Within r2SCAN, Ta₃K₂S₆ (P6₃/mcm) is found to have a formation energy from the elements of -1.40 eV atom⁻¹.
X2-LSO was studied in r2SCAN, where its formation energy from the elements equals -3.62 eV atom⁻¹.
Within r2SCAN, omega-phase zirconium is found to have a formation energy from the elements of 0.00 eV atom⁻¹.
Al₈Os₈Ru₈Ti₆CsAs₂ (P4/mmm) was studied in r2SCAN, where its formation energy from the elements equals -0.65 eV atom⁻¹.
Within r2SCAN+rVV10, Cs2Cu2HgSeS2 (Cmcm) is found to have a formation energy from the elements of -0.67 eV atom⁻¹.
Within r2SCAN, Cs2B3C13 (Cmmm) is found to have a formation energy from the elements of -0.12 eV atom⁻¹.
Within r2SCAN, Li11Zr24N36 (Pmmm) is found to have a formation energy from the elements of -1.68 eV atom⁻¹.
Within r2SCAN, Ag5CuV2O8 (P1) is found to have a formation energy from the elements of -1.29 eV atom⁻¹.
Within r2SCAN, Ir₂Os₇Mo₆N₃ (Cm) is found to have a formation energy from the elements of -0.24 eV atom⁻¹.
Be₂₀PoS₁₉ (I-4) was studied in r2SCAN, where its formation energy from the elements equals -1.14 eV atom⁻¹.
Within r2SCAN+rVV10, BiIn₂ (P6₃/mmc) is found to have a formation energy from the elements of 0.02 eV atom⁻¹.
Within HSE06, anti-ReO3 copper nitride is found to have a formation energy from the elements of 0.20 eV atom⁻¹. Experimentally, it has a formation enthalpy of 17.8 kcal/mol (298 K).
Within r2SCAN, TiGaAl2 (I4/mmm) is found to have a formation energy from the elements of -0.44 eV atom⁻¹.
SrSiO₄H₂ (Fdd2) was studied in r2SCAN, where its formation energy from the elements equals -2.44 eV atom⁻¹.
Within r2SCAN, CuPd₂Ta (P4/mmm) is found to have a formation energy from the elements of -0.25 eV atom⁻¹.
Within r2SCAN, TaWMo (P4/nmm) is found to have a formation energy from the elements of -0.15 eV atom⁻¹.
Within r2SCAN, Al₂In₂Ni₃ (I4/mmm) is found to have a formation energy from the elements of -0.36 eV atom⁻¹.
Within revTPSS, AcB₆ (Pm-3m) is found to have a formation energy from the elements of -0.58 eV atom⁻¹.
Within r2SCAN+rVV10, Hf5Te6 (P-3m1) is found to have a formation energy from the elements of -0.78 eV atom⁻¹.
Zr₃Sc₈Na₃S₁₆ (R3m) was studied in r2SCAN, where its formation energy from the elements equals -2.01 eV atom⁻¹.
Within r2SCANh, Li2Ni5O6 (P-3m1) is found to have a formation energy from the elements of -1.57 eV atom⁻¹.
Within r2SCAN, Re₇CN₂ (Amm2) is found to have a formation energy from the elements of -0.09 eV atom⁻¹.
Within HSEsol, gallium(III) sulfide (P4₂nm) is found to have a formation energy from the elements of -0.71 eV atom⁻¹. In the lab, Ga2S3 (Cc) shows a formation enthalpy of -516.3 kJ/mol, or -1.07 eV/atom (298 K).
CuPrS₂ (P2₁/c) was studied in r2SCAN+rVV10, where its formation energy from the elements equals -1.62 eV atom⁻¹.